Q: What does TM give for Fe4Al3Ge [P4/mmm, no. 123] (remark: doubtful: it includes the strain energy of another functional's geometry)?
A: The formation energy per atom is -0.29 eV per atom.

Task: estimate the PET-OMat-S (machine-learned potential) result for RuCoPtPd [Pmmm, no. 47].
Answer: formation energy per atom 0.14 eV per atom

Q: What does PBEsol give for tricopper germanide [I4/mmm, no. 139]?
A: The formation energy per atom is -0.01 eV per atom.

Task: estimate the LDA result for Zn3SiO [Imma, no. 74] (remark: doubtful: it includes the strain energy of another functional's geometry).
Answer: formation energy per atom -0.26 eV per atom

Q: What does HSE06 give for ZrNbN [P4/nmm, no. 129]?
A: The formation energy per atom is -1.23 eV per atom.

Task: estimate the WC result for ordered Cd0.8Zn0.2S [R3m, no. 160] (remark: doubtful: it includes the strain energy of another functional's geometry).
Answer: formation energy per atom -0.65 eV per atom

Q: What does rev-vdW-DF2 give for Hf2Ti2SSe7 [P3m1]?
A: The formation energy per atom is -1.31 eV per atom.

Q: What does RPA@PBEsol give for WRh2Al3 [P4/mmm, no. 123] (remark: doubtful: it includes the strain energy of another functional's geometry)?
A: The formation energy per atom is -0.65 eV per atom.